Calculations on Zr2MnIr [P4/mmm] with r2SCAN meta-GGA yield an iridium electric field gradient (Vzz) of -8.06 ×10²¹ V/m², an electric field gradient asymmetry η at the iridium nucleus of 0.00, a magnitude of CQ(Ir) of 159 MHz and a highest NQR transition frequency for Ir of 79.5 MHz.

With r2SCAN+rVV10, we obtain for ordered Hg0.5Cd0.5ReO4 [C2/m] a mercury electric field gradient (Vzz) of -2.27 ×10²¹ V/m², an electric field gradient asymmetry η at the mercury nucleus of 0.97, a magnitude of CQ(Hg) of 21.2 MHz and a highest NQR transition frequency for Hg of 12.2 MHz.

With r2SCAN meta-GGA, we obtain for SrIrGaAl3 [Pmma] an iridium electric field gradient (Vzz) of 8.40 ×10²¹ V/m² and an electric field gradient asymmetry η at the iridium nucleus of 0.50.

Calculations on HfZr2Ir2In3 [Amm2] with r2SCAN meta-GGA yield a hafnium electric field gradient (Vzz) of 29.6 ×10²¹ V/m², a magnitude of CQ(Hf) of 2416 MHz and a highest NQR transition frequency for Hf of 513 MHz.

With r2SCAN meta-GGA, we obtain for NiAs-type IrSn an iridium electric field gradient (Vzz) of -33.8 ×10²¹ V/m², an electric field gradient asymmetry η at the iridium nucleus of 0.00, a magnitude of CQ(Ir) of 666 MHz and a highest NQR transition frequency for Ir of 333 MHz.

With r2SCAN meta-GGA, we obtain for SrPt2Ga [R-3m] a platinum electric field gradient (Vzz) of -17.6 ×10²¹ V/m² and an electric field gradient asymmetry η at the platinum nucleus of 0.25.

With r2SCAN meta-GGA, we obtain for La2Ni3AuSb4 [P-4m2] a gold electric field gradient (Vzz) of -5.57 ×10²¹ V/m² and an electric field gradient asymmetry η at the gold nucleus of 0.00.

Calculations on montroydite (mercury(II) oxide) with r2SCAN+rVV10 yield a mercury electric field gradient (Vzz) of -58.0 ×10²¹ V/m², an electric field gradient asymmetry η at the mercury nucleus of 0.28, a magnitude of CQ(Hg) of 543 MHz and a highest NQR transition frequency for Hg of 275 MHz.

With r2SCAN meta-GGA, we obtain for Ni5IrGe2 [Pbam] an iridium electric field gradient (Vzz) of -24.5 ×10²¹ V/m², an electric field gradient asymmetry η at the iridium nucleus of 0.31, a magnitude of CQ(Ir) of 483 MHz and a highest NQR transition frequency for Ir of 245 MHz.

Calculations on KOsCl6 [R-3] with r2SCAN+rVV10 yield an osmium electric field gradient (Vzz) of 1.26 ×10²¹ V/m² and an electric field gradient asymmetry η at the osmium nucleus of 0.00.

Calculations on Ba2Sr3Zn4 [P2_1/c] with r2SCAN meta-GGA yield a barium electric field gradient (Vzz) of -7.30 ×10²¹ V/m², an electric field gradient asymmetry η at the barium nucleus of 0.61, a magnitude of CQ(Ba) of 41.6 MHz and a highest NQR transition frequency for Ba of 22.1 MHz.

With r2SCAN meta-GGA, we obtain for Mn4Co3Pt [Pmmm] a platinum electric field gradient (Vzz) of 16.0 ×10²¹ V/m² and an electric field gradient asymmetry η at the platinum nucleus of 0.15.